Calculated properties

## Zr3V3C [Fd-3m], Si on the C site (Si(C)), 1 in 4
DFT (LDA) results
remark: doubtful: it includes the strain energy of another functional's geometry
energy of substitution: 1.92 eV

## Ga4NP2As [Pm], S substituting for N, 1 in 4
mBEEF results
remark: doubtful: it includes the strain energy of another functional's geometry
energy of substitution: -0.94 eV